r2SCAN+rVV10 gives rhombohedral graphite (C) (remark: doubtful: the k-mesh, or the interpolation on it, may be too coarse) a lattice constant c of 9.974 Å. In experiments on it, a = 2.46, c = 10.1 Å (graphite, rhombohedral (β)).
DFT-r2SCAN predicts that As incorporated on the O sublattice in tetragonal rutile SnO$_2$ (dopant: As, 12.5%) has a lattice constant c of 3.313 Å, a mean dopant-site bond length (CN = 3) of 2.371 Å and a relative change in volume per atom of 16.04 %.
DFT-PBEsol gives the hafnium nickel silicide HfNiSi$_2$ [No. 11] a lattice constant c of 8.448 Å, a D$_{calc}$ of 8.624 g/cc, a mean nearest-neighbour distance of 2.338 Å and an average distance between Si and its 3 nearest neighbours of 2.259 Å.
DFT-r2SCAN gives intermetallic ScCoSn$_4$ [No. 69] a lattice constant c of 12.75 Å.
DFT-r2SCAN predicts that Sn incorporated on the Mo sublattice in scheelite-type SrMoO$_4$ (1 of 4 replaced) has a lattice constant c of 11.80 Å, a mean dopant-site bond length (CN = 4) of 1.994 Å and a relative change in volume per atom of 0.415 %.
DFT-PBEsol predicts that the strontium magnesium zinc silicide SrMgZn$_2$Si$_2$ [No. 12] has a lattice constant c of 7.659 Å, a D$_{calc}$ of 4.239 g/cc, a mean nearest-neighbour distance of 2.632 Å and an average distance between Zn and its 3 nearest neighbours of 2.440 Å.
DFT-r2SCAN predicts that Cl incorporated on the O sublattice (4-fold site) in BaCaCuBiO$_5$ [No. 99] (1 of 20 replaced) has a lattice constant c of 8.992 Å, a mean dopant-site bond length (CN = 2) of 2.498 Å and a relative change in volume per atom of 3.876 %.
DFT-HSE06 predicts that B incorporated on the Ge sublattice in Bi$_2$Ge$_3$O$_9$ [No. 176] (1 of 6 replaced) has a lattice constant c of 9.722 Å, a mean dopant-site bond length (CN = 4) of 1.463 Å and a relative change in volume per atom of -4.232 %.
DFT-r2SCAN predicts that Te incorporated on the I sublattice in Cs$_2$CaCl$_2$I$_2$ [No. 139] (1 of 10 replaced) (remark: doubtful) has a lattice constant c of 19.17 Å.
DFT-r2SCAN gives Hf incorporated on the Mg sublattice in chalcopyrite MgSiP$_2$ (1 of 10 replaced) (remark: doubtful: two programs disagree under PBEsol) a lattice constant c of 10.24 Å.
DFT-r2SCAN predicts that F incorporated on the N sublattice in chalcopyrite-type CuPN$_2$ (1 of 16 replaced) has a lattice constant c of 7.819 Å, a mean dopant-site bond length (CN = 2) of 1.917 Å and a relative change in volume per atom of 3.064 %.
DFT-r2SCAN predicts that Pt substituting for Ni in NiAlS2 [I-42d] (25% Pt) has a lattice constant c of 10.45 Å, a mean dopant-site bond length (CN = 4) of 2.475 Å and a relative change in volume per atom of 3.681 %.
DFT-r2SCAN gives In incorporated on the Ge sublattice in alpha-GeTe (1 of 27 replaced) (remark: doubtful: the k-mesh, or the interpolation on it, may be too coarse) a lattice constant c of 11.22 Å and a mean dopant-site bond length (CN = 6) of 3.124 Å.
DFT-HSE06 predicts that Co substituting for Ag in AgNCO [R-3] (8.33% Co) has a lattice constant c of 5.713 Å, a mean dopant-site bond length (CN = 2) of 1.983 Å and a relative change in volume per atom of -2.345 %.
DFT-PBEsol gives Lu incorporated on the Au sublattice in AuCu I (1 of 16 replaced) a lattice constant c of 3.458 Å, a mean dopant-site bond length (CN = 12) of 2.802 Å and a relative change in volume per atom of 1.436 %.
DFT-r2SCAN gives RbNa2Ag3P2 [C2/m] a lattice constant c of 7.454 Å, a D$_{calc}$ of 4.525 g/cc, a mean nearest-neighbour distance of 2.736 Å and an average distance between Rb and its 18 nearest neighbours of 3.663 Å.
DFT-r2SCAN gives Bi incorporated on the Ca sublattice in CsCaHF$_2$ [No. 123] (1 of 6 replaced) a lattice constant c of 4.506 Å, a mean dopant-site bond length (CN = 6) of 2.424 Å and a relative change in volume per atom of 3.924 %.
DFT-r2SCAN gives Co2AgSn4 [C2/m] a lattice constant c of 9.390 Å, a D$_{calc}$ of 8.491 g/cc, a mean nearest-neighbour distance of 2.618 Å and an average distance between Ag and its 8 nearest neighbours of 2.866 Å.
DFT-r2SCAN predicts that Pb incorporated on the Zr sublattice in zirconium nitride Zr$_3$N$_2$ [No. 167] (dopant: Pb, 16.7%) has a lattice constant c of 15.96 Å, a mean dopant-site bond length (CN = 4) of 2.762 Å and a relative change in volume per atom of 6.528 %.
DFT-PBEsol gives Cr incorporated on the Ru sublattice in ThCr2Si2-type BaRu$_2$As$_2$ (dopant: Cr, 25%) (remark: doubtful) a lattice constant c of 12.28 Å.
DFT-HSE06 predicts that I incorporated on the Br sublattice (site 2 of 2) in CaHBr$_2$ [No. 2] (1 of 16 replaced) (remark: doubtful: the cell may not be fully relaxed) has a lattice constant c of 10.29 Å and a relative change in volume per atom of 4.475 %.
DFT-r2SCAN gives Na incorporated on the Hg sublattice in cinnabar HgTe (1 of 12 replaced) (remark: doubtful: two programs disagree under PBEsol) a lattice constant c of 10.41 Å.
DFT-r2SCAN gives As substituting for Ge in Ni5Al2Ge [C2/m] (1 in 4) (remark: doubtful) a lattice constant c of 7.187 Å.
DFT-r2SCAN predicts that Li substituting for Ge in chalcopyrite CdGeAs2 [I-42d] (25% Li) has a lattice constant c of 11.69 Å, a mean dopant-site bond length (CN = 4) of 2.491 Å and a relative change in volume per atom of 0.130 %.